Calculated properties

We ran HSE on PdPtSi in P4/nmm and found that its D(E) averaged from about 0.4 eV below to about 0.4 eV above E$_F$ is 0.157 states/eV per atom.
When the (001) facet of VHfGe in No. 129 (14.4 Å slab) is calculated with r2SCAN+SOC, the WF is 2.83 eV.
When the (100) facet of BeCa$_2$N$_2$ in No. 139 (3.5 Å slab) is calculated with HSE, the computed VBM–CBM gap is 0.86 eV.
We ran LDA on a sheet of In2S3 in Cm (1 layer) (remark: doubtful) and found that its electron affinity (EA) is 5.37 eV.
When V$_\text{Pd}^{0}$ (site 2 of 3) in Sn$_2$CuPd$_5$ in No. 55 (relative to the pure elements, supercell of 32 atoms) is calculated with r²SCAN, the formation enthalpy is 1.18 eV.
When Ba2CaMgGe2 in Pmc21 is calculated with HSE, the computed VBM–CBM gap is 0.58 eV.
We ran BEEF-vdW on Ta$_\text{Nb}$ (site 1 of 3) in V$_2$Nb$_3$C$_2$N$_3$ in No. 156 (substitution level 1/12) (remark: doubtful: it includes the strain energy of another functional's geometry) and found that its substitution energy is -0.01 eV.
We ran TM on a thin film exposing the (100) face of Ru$_2$YbSi$_2$ (approximately 8 Å thick) and found that its D(E) averaged from about 0.2 eV below to about 0.2 eV above E$_F$ is 0.544 states/eV per atom.